First-principles data

Formula, Symmetry, System, Method, Remark, Result
ZnAs (zinc monoarsenide), #61, "(001) surface, 11.5 Å thick", rev-vdW-DF2, doubtful: it includes the strain energy of another functional's geometry, surface energy 0.59 J/m²
L12 NbRu₃, -, "neutral Ru-on-Nb antisite defect, supercell of 32 atoms, under niobium-rich conditions", MACE-MPA-0 (machine-learned potential), -, formation energy 1.15 eV